DFT results

Formula  System  Theory  Separation between the potassium atom and each of its 6 nearest oxygen atoms [Å]
c-In2O3  K_In center, In position of site symmetry S6, defect charge -2  r2SCAN  2.51